| Compound | Symmetry | Case | Method | Remark | E_form [eV] |
|---|---|---|---|---|---|
| Ir1 La8 Pt2 Ru1 | P2/m | neutral Ru on the Pt site (Ru_Pt), 24-atom cell, from the pure elements | PBEsol | - | 1.45 |
| Mo5 N4 Ti2 V1 | Pmm2 | neutral N self-interstitial (N_i), 24-atom cell, from the pure elements | OFR2 | doubtful: it includes the strain energy of another functional's geometry | -3.11 |
| Ba4 Li1 O12 Ta3 | Im-3m | neutral H in an interstitial position (H_i), 40-atom cell, from the pure elements | AM05 | doubtful: it includes the strain energy of another functional's geometry | 0.97 |
| Cu3 Ga1 Sr4 | Pmm2 | neutral vacancy on the Sr sublattice (V_Sr) (next to 6 Cu, 1 Ga and 6 Sr), 32-atom cell, from the pure elements | vdW-DF3-opt1 | doubtful: it includes the strain energy of another functional's geometry | 1.89 |
| Ga1 Ni2 Ti1 | P4/mmm | neutral Ga on the Ni site (Ga_Ni), 32-atom cell, from the pure elements | HSE06 | doubtful: it includes the strain energy of another functional's geometry | 0.57 |
| silicon diarsenide | - | neutral vacancy on the Si sublattice (V_Si) (site 1 of 2) in a sheet, 48-atom cell, As-rich | r2SCAN | - | 2.39 |
| Al2 As1 In4 N5 | Cm | neutral In on the Al site (In_Al) (3-fold site), 36-atom cell, from the pure elements | r2SCAN | - | 2.19 |
| Co2 Ni1 Si2 Ti1 | Pmn2_1 | neutral vacancy on the Co sublattice (V_Co) (4-fold site), 24-atom cell, from the pure elements | MACE-MPA-0 (machine-learned potential) | - | 1.39 |
| Ir1 V3 | Fm-3m | neutral vacancy on the vanadium sublattice (v_V) (next to 8 V), 32-atom cell, V-rich | PBEsol | - | 1.93 |
| Ta2W3C5 | P-6m2 | neutral W vacancy (site 2 of 2), 40-atom cell, from the pure elements | r2SCAN | - | 6.05 |
| Heusler HfCo2Ga | - | neutral Hf on the Ga site (Hf_Ga), 32-atom cell, from the pure elements | PBEsol | - | 1.00 |
| ZrFe3Ge2 | P63/mmc | neutral Fe interstitial, 36-atom cell, from the pure elements | MACE-MPA-0 (machine-learned potential) | - | 0.49 |
| Ba2 Fe1 O6 Sc1 | Fm-3m | neutral O self-interstitial (O_i), 40-atom cell, from the pure elements | HSE06 | not the ground state; doubtful: it includes the strain energy of another functional's geometry | 2.05 |
| Sc4SeS3 | Pm-3m | neutral Se vacancy, 32-atom cell, from the pure elements | r2SCAN | doubtful | 3.39 |
| V1 W1 | Pm-3m | neutral vacancy on the W sublattice (v_W), 32-atom cell, W-rich | PET-OMAD-S (machine-learned potential) | - | 3.53 |
| ordered Ge1.5Si1.5N4 | Cc | neutral vacancy on the Ge sublattice (V_Ge) (site 1 of 3), 28-atom cell, from the pure elements | LDA | doubtful: it includes the strain energy of another functional's geometry | 7.76 |